{"formula": "gas-phase reaction MoF6 + H2 → MoHF5 + HF", "xc": "CCSD(T)//PBE0-D3(BJ)", "remark": "not checked against measurements", "one-step barrier height in enthalpy at 298 K with respect to the free reactants [kJ/mol]": 171.1}
{"formula": "gas-phase reaction GeMe3(OEt) → GeHMe3 + MeCHO", "xc": "ωB97M(2)//PBE0-D3(BJ)", "remark": "not checked against measurements", "Δ‡H at 298 K (one step) [kJ/mol]": 260.1}